DFT results

| compound | symmetry | system | method | remark | result |
|---|---|---|---|---|---|
| TiCF7 | No. 2 | - | r2SCAN+U+rVV10 | - | V/N 13.4 A^3/atom |
| ZnGeSb2 | No. 11 | - | HSE06 with spin-orbit coupling | - | bandgap calculated using HSE06 with SOC 0.05 eV; E_inv (HSE06, negative for inverted bands) 0.23 eV |
| YRhZnSi | Cmcm | - | r2SCAN meta-GGA | - | enthalpy of formation -0.90 eV atom⁻¹ |
| LiMnP | Pbam | (110) surface | r2SCAN meta-GGA | - | IP 2.87 eV |
| beryllium chromite(210) slab | No. 227 | - | r2SCAN meta-GGA | may be polar | surface energy 2.04 J/m^2 |
| orthorhombic perovskite lanthanum chromite | - | - | r2SCAN+U | - | net magnetization 0.00 μB per atom |
| Sc3O4 | No. 164 | - | r2SCAN meta-GGA | - | ρ 3.71 g/cm3; formation energy with respect to competing phases 135 meV/atom; cohesive energy per atom 6.89 eV atom⁻¹; N(E_F) 0.30 per eV per atom |
| Sc3B | No. 187 | - | r2SCAN meta-GGA | - | enthalpy of formation -0.32 eV atom⁻¹ |
| silver antimonate | No. 12 | - | r2SCAN meta-GGA | - | modulus of elasticity in shear 24 GPa; elastic modulus 67 GPa |
| MgCu2As2 | No. 164 | - | r2SCAN+rVV10 | the crystal is unstable | −ΔE_rxn for O2 uptake 11.24 eV per molecule |
| ordered W0.5Mo0.5S4(001) slab | No. 2 | - | r2SCAN+D4 | - | IP 5.52 eV |
| CaNi2 | P6/mmm | - | r2SCAN meta-GGA | - | maximum atomic magnetic moment μ_max 0.36 μB; saturation magnetisation μ_0M_s 0.00 T; magnitude of the spin polarisation P at the Fermi energy 0.00 % |
| HfMo4C5 | No. 194 | - | r2SCAN meta-GGA | - | enthalpy of formation -0.31 eV atom⁻¹ |
| BaCrHfO6 | No. 11 | - | r2SCAN meta-GGA | - | ρ 4.97 g/cm3; formation energy with respect to competing phases 194 meV/atom; cohesive energy per atom 6.01 eV atom⁻¹ |
| Fe3ScIr2O9 | No. 193 | - | r2SCAN meta-GGA | - | modulus of elasticity in shear 64 GPa; elastic modulus 175 GPa |
| Cu2RuO6 | P-1 | - | r2SCAN meta-GGA | - | ρ 5.25 g/cm3; formation energy with respect to competing phases 55 meV/atom; cohesive energy per atom 4.17 eV atom⁻¹; N(E_F) 0.12 per eV per atom |
| lithium pertechnetate | No. 14 | - | r2SCAN meta-GGA | - | ρ 3.35 g/cm3; formation energy with respect to competing phases -168 meV/atom; cohesive energy per atom 4.99 eV atom⁻¹ |
| BaTi4Cu2 | No. 129 | - | r2SCAN meta-GGA | the magnetic order is undecided | net magnetization 0.04 μB per atom |
| InSnTe | No. 166 | - | HSE06 with spin-orbit coupling | - | theoretical band gap E_g 0.07 eV |
| SrAuGaSe3 | C2/m | - | r2SCAN meta-GGA | - | net magnetization 0.00 μB per atom |
| BaMn4O12 | No. 229 | - | r2SCAN meta-GGA | - | enthalpy of formation -1.24 eV atom⁻¹ |
| PtO(OH)2 | No. 19 | - | r2SCAN meta-GGA | - | modulus of elasticity in shear 49 GPa; elastic modulus 123 GPa |
| NiCo3S4 | No. 164 | - | r2SCAN+rVV10 | - | maximum atomic magnetic moment μ_max 1.80 μB; FM stabilisation energy against the most favourable competing order -23 meV per magnetic atom |
| LiMgCoMo3N6 | No. 188 | - | r2SCAN meta-GGA | - | V/N 9.5 A^3/atom |